Calculated properties

| Crystal | Case | Method | Remark | Al 2p3/2 binding energy (referenced to the vacuum level of the adsorbate-free surface, calibrated to one measured line) [eV] |
|---|---|---|---|---|
| bare (0001) surface of α-Al2O3 | surface Al atom (bonded to 3 O, and to Cl of the adsorbate; 0.4 Å above the adsorbate-free surface's top heavy atom; Al-O 1.72 to 1.76 Å, Al-adsorbate Cl 2.20 Å) beside intact adsorbed SnCl4, adsorption density 0.73 nm⁻² | PBEsol ΔSCF on r2SCAN+rVV10 geometries | its lab check passed, but had no case like this; partly dissociated, with a bond stretched by over 18%; its calibration, in a metal, may not carry over; at best metastable, as a reacted form is lower | 78.27 |